Computed values

Task: estimate the BEEF-vdW result for Cd6Te5Se (I222) (remark: doubtful: it includes the strain energy of another functional's geometry).
Answer: energy relative to the composition-weighted average of CdTe and CdSe in their P3121 forms 5.248 meV atom⁻¹